| Compound | Space group | Theory | Result |
|---|---|---|---|
| TiPtZn | P-3m1, #164 | r2SCAN meta-GGA | states at the Fermi level per eV per atom of its element (Ti 3d) 0.56; states at the Fermi level per eV per atom of its element (Pt 5d) 0.12; states at the Fermi level per eV per atom of its element (Zn 3d) 0.007 |
| plutonium ditelluride | P4/nmm, #129 | r2SCAN+rVV10 | density 9.29 g/cm³ |